DFT results

With r²SCAN, we obtain for (001) cleavage of zirconium(IV) oxide (ZrO₂) [P4₂/nmc] (tetragonal structure, cut between atomic planes 0.56 Å apart, with O outermost on both sides) an energy per unit area to pull the two half-crystals rigidly apart by 1.4 Å of 2.447 J/m^2, an energy per unit area to pull the two half-crystals rigidly apart by 1.9 Å of 2.787 J/m^2, an energy per unit area to pull the two half-crystals rigidly apart by 2.6 Å of 2.998 J/m^2, an energy per unit area to pull the two half-crystals rigidly apart by 3.6 Å of 3.090 J/m^2 and an unrelaxed cleavage energy at full separation of 3.107 J/m^2.